InGeTe2 (space group R-3m), -1% uniaxial strain along [1-100] by DFT (LDA) -> lowest optical phonon at the zone centre (negative if imaginary) 61.47 cm⁻¹
BaBi2S6 (space group P-31m) by DFT (r2SCAN) -> mean electron mass 0.65 m_e
C₃Nb₅W (space group P3m1) by r2SCAN+SOC -> energy of formation -0.5 eV/atom
Ba₂CaS₃ (space group Immm), using the Ba₂SrS₃ cell parameters by DFT (r2SCAN) -> lowest optical phonon at the zone centre (negative if imaginary) 34.26 cm⁻¹, mean electronic relative permittivity 4.389, long-wavelength refractive index (mean over directions) 2.095
AgCaGaPd (space group R3m) by DFT (PBEsol) -> elastic Debye temperature 236.9 K
ordered W₁.₅Mo₀.₅Ru (space group P4/mmm) by DFT (PBEsol) (remark: without LO-TO splitting) -> top optical phonon 231 cm-1
ferroelectric orthorhombic hafnium(IV) oxide by PET-OMat-S (machine-learned potential) -> mean lattice thermal conductivity at 300 K 8.178 W/(m K), mean lattice thermal conductivity at 300 K with a single isotope of each element 8.200 W/(m K); vs experiment: HfO2 (phase not stated): thermal conductivity 1.14 W/(m K) (298 to 698 K)
BaLaSi₂Zn₂ (space group P3̄m1), biaxial ε∥ = +2%, (0001) plane by sX-LDA -> calculated band gap 0.0 eV
AgCuMgSnTe₄ (space group I4̄), +1% [001] uniaxial strain by WC -> calculated band gap 0.0 eV
HfV₄ (space group C2/m) by MACE-MPA-0 (machine-learned potential) (remark: doubtful: it relaxed to a cell whose proportions differ from the given one's by over 8%) -> shear modulus (Hill average) 22.85 GPa, Young's modulus (Hill average) 64.39 GPa, Poisson's ratio (Hill average) 0.409, longitudinal speed of sound in a polycrystal 4.241 km/s, transverse speed of sound in a polycrystal 1.663 km/s, elastic Debye temperature 225.7 K
CaMg₃N₆Ta₂ (space group P1) by DFT (r2SCAN) -> static permittivity 10
Ta6Nb (space group R-3) by WC -> density of states within about 0.2 eV of the Fermi level 1.395 states/eV per atom